Calculated properties

r2SCAN predicts that a Ca dopant on a Ti site (CaTi) in NTi2 (P42/mnm) has a local magnetic moment on Ca of 0 μB, a defect relaxation volume of 9.0 Å3 and a shortest Ca-N interatomic distance of 2.20 Å.